{"formula": "CaIr2BP", "sg": "I4mm", "xc": "PET-OMat-S (machine-learned potential)", "remark": "without LO-TO splitting", "maximum zone-center phonon frequency (no LO-TO splitting) [cm-1]": 472}